Computed values

| Crystal | Symmetry | Case | measured | Functional | Maximum site-projected spin moment [Bohr magnetons] |
|---|---|---|---|---|---|
| rhombohedral lanthanum orthoferrite | - | at 6 GPa | LaFeO3 (Pnma) at ambient pressure: ordered moment 4.6 μB (for Fe) | HSE06 | 4.083 |
| V₂Sc₅C₇ | Cmmm, no. 65 | - | - | PBE | 0.040 |